Relaxed structures from a DFT study of the reaction B(CH3)3(g) → B(CH3)2* + CH3* (dissociative adsorption) at two bonded surface atoms (bare C and bare C) on otherwise H-covered diamond(110)

They can include metastable forms and reference structures, such as a clean host or a free molecule. Learned potentials proposed many of the starting structures, and made any amorphous part.

A slab (BC99H55), relaxed in r2SCAN+rVV10 with the first 48 atoms held:
155
Lattice="10.0618 0 0 0 10.6722 0 0 0 22.5" pbc="T T F"
H 0 0.266 6
H 2.515 0.266 6
H 5.031 0.266 6
H 7.546 0.266 6
H 1.258 2.402 6
H 3.773 2.402 6
H 6.289 2.402 6
H 8.804 2.402 6
H 0 3.823 6
H 2.515 3.823 6
H 5.031 3.823 6
H 7.546 3.823 6
H 1.258 5.96 6
H 3.773 5.96 6
H 6.289 5.96 6
H 8.804 5.96 6
H 0 7.381 6
H 2.515 7.381 6
H 5.031 7.381 6
H 7.546 7.381 6
H 1.258 9.517 6
H 3.773 9.517 6
H 6.289 9.517 6
H 8.804 9.517 6
C 0 0.889 6.882
C 2.515 0.889 6.882
C 5.031 0.889 6.882
C 7.546 0.889 6.882
C 1.258 1.779 6.882
C 3.773 1.779 6.882
C 6.289 1.779 6.882
C 8.804 1.779 6.882
C 0 4.447 6.882
C 2.515 4.447 6.882
C 5.031 4.447 6.882
C 7.546 4.447 6.882
C 1.258 5.336 6.882
C 3.773 5.336 6.882
C 6.289 5.336 6.882
C 8.804 5.336 6.882
C 0 8.004 6.882
C 2.515 8.004 6.882
C 5.031 8.004 6.882
C 7.546 8.004 6.882
C 1.258 8.893 6.882
C 3.773 8.893 6.882
C 6.289 8.893 6.882
C 8.804 8.893 6.882
C 1.258 2.668 8.125
C 3.774 2.673 8.123
C 6.289 2.668 8.124
C 8.804 2.669 8.126
C 0 3.556 8.126
C 2.515 3.558 8.124
C 5.03 3.553 8.124
C 7.546 3.557 8.125
C 1.256 6.23 8.124
C 3.772 6.231 8.122
C 6.289 6.23 8.124
C 8.804 6.227 8.127
C -0.001 7.115 8.126
C 2.514 7.116 8.126
C 5.031 7.116 8.125
C 7.546 7.115 8.127
C 1.258 9.783 8.127
C 3.773 9.782 8.126
C 6.29 9.782 8.126
C 8.805 9.782 8.126
C 0.001 10.67 8.127
C 2.515 10.668 8.124
C 5.032 10.666 8.123
C 7.548 10.668 8.124
C 0.002 0.892 9.388
C 2.515 0.883 9.388
C 5.034 0.882 9.384
C 7.55 0.887 9.384
C 3.776 1.743 9.399
C 1.261 1.775 9.387
C 6.294 1.763 9.376
C 8.805 1.775 9.387
C -0.001 4.45 9.387
C 2.51 4.463 9.375
C 5.029 4.483 9.4
C 7.543 4.451 9.385
C 1.254 5.338 9.384
C 3.77 5.344 9.381
C 6.289 5.342 9.387
C 8.802 5.333 9.388
C 0 8.007 9.391
C 2.516 8.006 9.392
C 5.031 8.007 9.39
C 7.545 8.006 9.393
C 1.259 8.892 9.392
C 3.773 8.89 9.39
C 6.288 8.891 9.392
C 8.804 8.89 9.39
C 3.794 2.759 10.517
C 5.011 3.469 10.522
C 1.267 2.686 10.615
C 6.277 2.683 10.605
C 8.801 2.687 10.617
C 0.003 3.539 10.618
C 2.527 3.543 10.605
C 7.538 3.541 10.613
C 1.257 6.242 10.62
C 3.775 6.239 10.616
C 6.285 6.24 10.621
C 8.803 6.241 10.622
C -0.001 7.095 10.621
C 2.517 7.092 10.625
C 5.03 7.094 10.62
C 7.544 7.092 10.627
C 1.26 9.805 10.627
C 3.774 9.803 10.621
C 6.288 9.805 10.625
C 8.805 9.802 10.621
C 0.001 10.657 10.621
C 2.519 10.657 10.622
C 5.029 10.657 10.62
C 7.547 10.655 10.62
H 2.546 0.611 11.522
H 5.003 0.613 11.518
H 7.548 0.586 11.532
H 10.06 0.584 11.535
H 1.274 2.093 11.533
H 6.261 2.092 11.521
H 8.799 2.093 11.535
H 0.003 4.134 11.534
H 2.545 4.133 11.523
H 7.532 4.134 11.528
H 1.257 5.639 11.531
H 3.801 5.607 11.508
H 6.257 5.611 11.52
H 8.805 5.641 11.535
H 0 7.691 11.537
H 2.518 7.687 11.542
H 5.027 7.689 11.537
H 7.546 7.689 11.542
H 1.258 9.207 11.542
H 3.775 9.207 11.538
H 6.289 9.207 11.541
H 8.805 9.206 11.537
H 3.86 2.251 13.041
H 6.849 2.915 13.655
H 4.615 6.041 13.704
H 6.905 4.695 13.766
H 3.06 5.166 13.767
C 4.035 2.486 14.104
B 4.843 3.827 14.091
C 6.411 3.793 14.137
C 4.082 5.199 14.154
H 4.574 1.632 14.522
H 3.046 2.557 14.565
H 6.681 3.707 15.2
H 3.985 5.436 15.225

A slab (BC99H55), relaxed in r2SCAN+rVV10 with the first 48 atoms held:
155
Lattice="10.0618 0 0 0 10.6722 0 0 0 22.5" pbc="T T F"
H 0 0.266 6
H 2.515 0.266 6
H 5.031 0.266 6
H 7.546 0.266 6
H 1.258 2.402 6
H 3.773 2.402 6
H 6.289 2.402 6
H 8.804 2.402 6
H 0 3.823 6
H 2.515 3.823 6
H 5.031 3.823 6
H 7.546 3.823 6
H 1.258 5.96 6
H 3.773 5.96 6
H 6.289 5.96 6
H 8.804 5.96 6
H 0 7.381 6
H 2.515 7.381 6
H 5.031 7.381 6
H 7.546 7.381 6
H 1.258 9.517 6
H 3.773 9.517 6
H 6.289 9.517 6
H 8.804 9.517 6
C 0 0.889 6.882
C 2.515 0.889 6.882
C 5.031 0.889 6.882
C 7.546 0.889 6.882
C 1.258 1.779 6.882
C 3.773 1.779 6.882
C 6.289 1.779 6.882
C 8.804 1.779 6.882
C 0 4.447 6.882
C 2.515 4.447 6.882
C 5.031 4.447 6.882
C 7.546 4.447 6.882
C 1.258 5.336 6.882
C 3.773 5.336 6.882
C 6.289 5.336 6.882
C 8.804 5.336 6.882
C 0 8.004 6.882
C 2.515 8.004 6.882
C 5.031 8.004 6.882
C 7.546 8.004 6.882
C 1.258 8.893 6.882
C 3.773 8.893 6.882
C 6.289 8.893 6.882
C 8.804 8.893 6.882
C 1.258 2.668 8.125
C 3.774 2.673 8.124
C 6.289 2.668 8.125
C 8.804 2.669 8.126
C 0 3.556 8.126
C 2.515 3.558 8.124
C 5.03 3.553 8.124
C 7.546 3.557 8.126
C 1.256 6.23 8.124
C 3.772 6.231 8.123
C 6.289 6.23 8.124
C 8.803 6.227 8.126
C -0.001 7.115 8.126
C 2.514 7.116 8.126
C 5.031 7.116 8.126
C 7.546 7.115 8.127
C 1.258 9.783 8.127
C 3.773 9.782 8.126
C 6.29 9.782 8.126
C 8.805 9.782 8.126
C 0.001 10.67 8.126
C 2.515 10.668 8.124
C 5.032 10.666 8.123
C 7.548 10.668 8.124
C 0.002 0.892 9.388
C 2.515 0.883 9.387
C 5.034 0.881 9.383
C 7.55 0.887 9.384
C 3.776 1.743 9.401
C 1.261 1.775 9.386
C 6.294 1.763 9.376
C 8.805 1.776 9.387
C -0.001 4.45 9.387
C 2.51 4.462 9.374
C 5.028 4.483 9.4
C 7.543 4.451 9.387
C 1.254 5.338 9.383
C 3.77 5.344 9.383
C 6.289 5.343 9.388
C 8.802 5.333 9.388
C 0 8.007 9.39
C 2.516 8.006 9.392
C 5.031 8.007 9.39
C 7.545 8.006 9.392
C 1.259 8.891 9.392
C 3.773 8.89 9.39
C 6.288 8.891 9.391
C 8.804 8.89 9.39
C 3.793 2.758 10.52
C 5.01 3.466 10.518
C 1.267 2.686 10.614
C 6.277 2.682 10.606
C 8.801 2.687 10.618
C 0.004 3.539 10.618
C 2.527 3.544 10.603
C 7.537 3.54 10.616
C 1.257 6.242 10.619
C 3.775 6.24 10.62
C 6.286 6.241 10.621
C 8.804 6.241 10.621
C 0 7.095 10.621
C 2.516 7.093 10.625
C 5.03 7.095 10.621
C 7.545 7.093 10.626
C 1.259 9.804 10.626
C 3.774 9.803 10.621
C 6.288 9.804 10.625
C 8.805 9.802 10.621
C 0.001 10.656 10.621
C 2.518 10.656 10.619
C 5.03 10.657 10.619
C 7.547 10.655 10.62
H -0.001 0.584 11.535
H 2.541 0.613 11.517
H 5.006 0.615 11.516
H 7.547 0.585 11.531
H 1.275 2.094 11.532
H 6.259 2.093 11.525
H 8.801 2.092 11.534
H 0.006 4.134 11.535
H 2.541 4.137 11.517
H 7.531 4.133 11.533
H 1.256 5.638 11.531
H 3.799 5.612 11.518
H 6.263 5.617 11.521
H 8.806 5.642 11.535
H 0 7.691 11.537
H 2.515 7.69 11.541
H 5.029 7.69 11.538
H 7.546 7.69 11.541
H 1.258 9.207 11.541
H 3.775 9.209 11.538
H 6.289 9.208 11.541
H 8.805 9.206 11.536
H 5.28 4.272 12.995
H 3.598 1.281 13.309
H 1.581 3.117 13.821
H 2.182 4.797 13.767
C 5 4.297 14.062
H 5.126 1.45 14.189
C 4.074 1.742 14.182
B 3.809 3.289 14.151
C 2.329 3.81 14.215
H 4.763 5.335 14.303
H 5.894 3.983 14.607
H 3.584 1.283 15.049
H 2.097 3.935 15.283
